First-principles data

tantalum(IV) sulfide (TaS2) (Cm, monoclinic) | r2SCAN+D3(BJ) | N(E) within ~0.4 eV of EF 0.498 states/eV per atom
VRuCoSi3 (R3m) | r2SCAN+SOC | N(E) within ~0.4 eV of EF 0.553 states/eV per atom
ordered Mg0.5Cd0.5Zr3 (Cmmm, orthorhombic) | r2SCAN | N(E) within ~0.4 eV of EF 0.941 states/eV per atom | Voigt–Reuss–Hill shear modulus 43.74 GPa | VRH-averaged elastic modulus E 112.7 GPa | energy of mixing ΔE_mix (reference states: MgZr3 and CdZr3, both in space group I4/mmm) 2.978 meV/atom | Poisson's ratio (Voigt–Reuss–Hill average) 0.288 | longitudinal wave speed cL in a polycrystal 4.804 km/s
Cu3Sr (C2/m, monoclinic) | HSE06 | N(E) within ~0.4 eV of EF 0.353 states/eV per atom